DFT results

HSE06 gives C on Si's site next to interstitial H in diamond cubic Si (space group Fd-3m) (charge 0, spin 1/2, about C3v symmetry, nucleus: Si with 4 Si at 2.34 to 2.36 Å, 3.55 Å from the atom with the most spin, mean of 3 alike) a Voronoi spin population of the atom of 0.032 electrons, a N_s↑ − N_s↓ in the atom's PAW sphere of 0.004 electrons, a local p-channel spin population (PAW-sphere projection) of 0.007 electrons and a d contribution to the site's PAW-sphere spin magnetisation of 0.002 electrons.
DD-PBE0 on HSE06 geometries predicts that the oxygen interstitial in beta-silicon nitride (charge +1, spin 1/2, about C1 symmetry, nucleus: Si with 4 N at 1.69 to 1.80 Å, 1.8 Å from the atom with the most spin, the lower in isotropic coupling's size of 2 such) has a Voronoi spin population of the atom of 0.005 electrons.
DD-PBE0 on HSE06 geometries gives the boron interstitial in 4H-silicon carbide (4H polytype, charge +2, spin 1/2, about C3v symmetry, nucleus: Si with 4 C at 1.87 to 1.94 Å, 2.46 Å from the atom with the most spin, mean of 3 alike) a Voronoi spin population of the atom of 0.044 electrons.
HSE06 gives a platinum-on-silicon substitution in alpha-quartz silicon dioxide (charge 0, spin 1, about C2 symmetry, nucleus: Pt with 4 O at 1.87 to 1.89 Å, part of the defect and with the most spin) a Voronoi spin population of the atom of 1.028 electrons, a N_s↑ − N_s↓ in the atom's PAW sphere of 0.002 electrons, a local p-channel spin population (PAW-sphere projection) of 0.013 electrons and a d contribution to the site's PAW-sphere spin magnetisation of 0.954 electrons.
HSE06 gives a silicon self-interstitial in zinc-blende Si0.5Ge0.5 (an ordered alloy, charge -1, spin 1/2, about C1 symmetry, nucleus: Si with 1 Si at 2.35 Å and 3 Ge at 2.41 Å, 4.34 Å from the atom with the most spin) (remark: the state is in doubt; probably depends on the cell's size) a Voronoi spin population of the atom of 0.036 electrons, a N_s↑ − N_s↓ in the atom's PAW sphere of 0.012 electrons, a local p-channel spin population (PAW-sphere projection) of 0.008 electrons and a d contribution to the site's PAW-sphere spin magnetisation of 0.001 electrons.
PBEsol on HSE06 geometries predicts that the molybdenum interstitial in monoclinic hafnia (space group P21/c) (charge +3, spin 1/2, about C1 symmetry, nucleus: Hf with 7 O at 2.04 to 2.25 Å, 3.87 Å from the atom with the most spin) has a Voronoi spin population of the atom of 0.004 electrons.
HSE06 gives interstitial F next to interstitial H in monoclinic ZrO2 (space group P21/c) (charge -1, spin 1/2, about C1 symmetry, nucleus: Zr with 7 O at 2.08 to 2.27 Å, 3.24 Å from the atom with the most spin) (remark: this charge is never the stable one) a Voronoi spin population of the atom of 0.138 electrons, a N_s↑ − N_s↓ in the atom's PAW sphere of 0.010 electrons, a local p-channel spin population (PAW-sphere projection) of 0.001 electrons, a d contribution to the site's PAW-sphere spin magnetisation of 0.096 electrons and a f component of the site's PAW-sphere spin magnetisation of 0.001 electrons.
HSE06 predicts that a vacancy on the phosphorus sublattice in zinc-blende gallium(III) phosphide (charge 0, spin 1/2, about Cs symmetry, nucleus: P with 4 Ga at 2.35 to 2.37 Å, 2.36 Å from the atom with the most spin, mean of 2 alike) (remark: this charge is never the stable one) has a Voronoi spin population of the atom of 0.036 electrons, a N_s↑ − N_s↓ in the atom's PAW sphere of 0.003 electrons, a local p-channel spin population (PAW-sphere projection) of 0.017 electrons and a d contribution to the site's PAW-sphere spin magnetisation of 0.001 electrons.